Computed values

| Formula | Symmetry | Case | Theory | Remark | Result |
|---|---|---|---|---|---|
| h-BN | P63/mmc | Al on B's site next to C on B's site, at the measured lattice, charge +1, C1 symmetry, atom: the defect's C, with 3 N as neighbours | GGA-PBEsol | - | highest single-atom vibrational wavenumber with all other atoms frozen 1252 cm⁻¹ |
| gas-phase dissociative electron attachment e⁻ + BMe2(SiMe3) → BMe(SiMe3)⁻ + CH3 | - | - | ωB97M-V//ωB97X-D3(BJ) | not checked against measurements | minimum energy thermochemically required for the reaction at 0 K 3.93 eV |
| hydroxylated MgO(111), with 13.1 bridging OH per nm², after replacing 9.8 OH per nm² by F | - | reaction OH(surface) + 1/2 F2(g) → F(surface) + 1/2 O2(g) + 1/2 H2(g), 0.92 nm² cell | rev-vdW-DF2//r2SCAN+rVV10 | not checked against measurements | cumulative average reaction energy up to this coverage, starting from zero -1.03 eV |
| ferroelectric orthorhombic hafnium dioxide | - | complex of a substitutional Mg impurity at the Hf site and a substitutional Ti impurity at the Hf site, in its lowest form at each charge | HSE | not checked against measurements | E_f(strained) − E_f(unstrained) for q = -2 at EF = E_VBM, hydrostatic ΔV/V0 = -1.5% -30 meV; E_f(strained) − E_f(unstrained) for q = -2 at EF = E_VBM, hydrostatic ΔV/V0 = +1.5% -2 meV; formation energy at -2% (001) biaxial strain relative to the unstrained crystal, charge state -2, Fermi level at the valence band maximum -242 meV; formation energy at +2% (001) biaxial strain relative to the unstrained crystal, charge state -2, Fermi level at the valence band maximum -30 meV; ΔEf (q = -2, EF = E_VBM) at -1% strain under uniaxial stress along [100] -42 meV; ΔEf (q = -2, EF = E_VBM) at +1% strain under uniaxial stress along [100] 16 meV |